Computed values

## Ca1 H6 Ni2 Sr1 (Fm-3m, cubic)
r2SCAN results
shear modulus of elasticity: 55 GPa
Young's modulus of elasticity: 139 GPa

## Al1 Nb1 O5 Sr1 (C2/c, monoclinic)
r2SCAN results
shear modulus of elasticity: 61 GPa
Young's modulus of elasticity: 158 GPa

## Hf1 N1 Ti1 (Cmmm, orthorhombic)
r2SCAN results
shear modulus of elasticity: 114 GPa
Young's modulus of elasticity: 290 GPa

## beta-NiB4O7
r²SCAN+U results
shear modulus of elasticity: 148 GPa
Young's modulus of elasticity: 368 GPa

## Cu4TeS3 (I-42m)
r²SCAN+rVV10 results
shear modulus of elasticity: 16 GPa
Young's modulus of elasticity: 45 GPa

## KNa3InGa3BiSb15 (Pm)
r²SCAN+rVV10 results
shear modulus of elasticity: 16 GPa
Young's modulus of elasticity: 39 GPa

## Cu1 Rh3 Y2 (R-3m, rhombohedral)
PBEsol results
shear modulus of elasticity: 55 GPa
Young's modulus of elasticity: 147 GPa

## Ca1 Hf3 N4 (Pm-3m, cubic)
r2SCAN results
shear modulus of elasticity: 179 GPa
Young's modulus of elasticity: 432 GPa

## Al2AsS4 (P4/nnc)
r2SCAN results
shear modulus of elasticity: 22 GPa
Young's modulus of elasticity: 52 GPa

## Hf3WN6 (Ia-3)
r2SCAN results
shear modulus of elasticity: 131 GPa
Young's modulus of elasticity: 334 GPa

## N3 O1 Sc4 (Pm-3m, cubic)
r2SCAN results
shear modulus of elasticity: 164 GPa
Young's modulus of elasticity: 391 GPa

## Ti3B4C (P63/mmc)
r2SCAN results
shear modulus of elasticity: 246 GPa
Young's modulus of elasticity: 559 GPa

## CsCuO (I41/amd)
r2SCAN results
shear modulus of elasticity: 6 GPa
Young's modulus of elasticity: 17 GPa

## La1 Mg3 S6 Sb5 Se6 (Cm, monoclinic)
r2SCAN results
shear modulus of elasticity: 13 GPa
Young's modulus of elasticity: 32 GPa

## In1 P1 S1 Si1 (P6_3mc, hexagonal)
r²SCAN+rVV10 results
shear modulus of elasticity: 24 GPa
Young's modulus of elasticity: 59 GPa

## Cd2 Li1 (Immm, orthorhombic)
r2SCAN results
shear modulus of elasticity: 17 GPa
Young's modulus of elasticity: 45 GPa

## OsTc7N4 (P63/mmc)
r2SCAN results
shear modulus of elasticity: 189 GPa
Young's modulus of elasticity: 484 GPa

## TlCdO2 (P4/mmm)
r2SCAN results
shear modulus of elasticity: 36 GPa
Young's modulus of elasticity: 99 GPa

## Mo1 Ru1 Si1 (Pnma, orthorhombic)
r2SCAN results
shear modulus of elasticity: 85 GPa
Young's modulus of elasticity: 230 GPa

## Y3Ga3Al2O12 garnet
r2SCAN results
shear modulus of elasticity: 101 GPa
Young's modulus of elasticity: 256 GPa

## Be2 Mg1 Si2 (P-3m1, trigonal)
r²SCAN+rVV10 results
shear modulus of elasticity: 33 GPa
Young's modulus of elasticity: 86 GPa

## Ga2 Nb3 Tc4 (I4/mmm, tetragonal)
r2SCAN results
shear modulus of elasticity: 112 GPa
Young's modulus of elasticity: 289 GPa

## Li1 O3 Sc2 (C2/m, monoclinic)
r2SCAN results
shear modulus of elasticity: 74 GPa
Young's modulus of elasticity: 186 GPa

## RaTe (Fm-3m)
r2SCAN results
shear modulus of elasticity: 16 GPa
Young's modulus of elasticity: 41 GPa